DFT results

- amorphous Al2O3 bearing 7.2 OH groups per square nanometer, Ru atom (in a molecule with no bond to the surface; bonded to 7 C) of intact adsorbed tricarbonyl(2,3-dimethylbutadiene)ruthenium, coverage 0.90 × 10¹⁴ cm⁻²: PBEsol ΔSCF on r2SCAN+rVV10 geometries (remark: not checked against measurements; one small patch, and a learned potential made the glass; the surface is metastable, as it has a lower form; less sure for a transition metal in a compound) core-level Ru 3d5/2 binding-energy shift (relative to Ru bonded to 7 C in gaseous Ru(dmbd)(CO)3) -0.29 eV
- bare RuAl(110) surface, surface Ru atom (bonded to 6 Al and 4 Ru, and to 2 C of the adsorbate; 0.2 Å above the adsorbate-free surface's top heavy atom) beside intact adsorbed NiCp2, coverage 1.00 × 10¹⁴ cm⁻²: RPBE ΔSCF on r2SCAN+rVV10 geometries (remark: its lab check passed, but had no case like this; partly dissociated, with a bond stretched by over 18%) core-level Ru 3d5/2 binding-energy shift (relative to the substrate's own line) 0.31 eV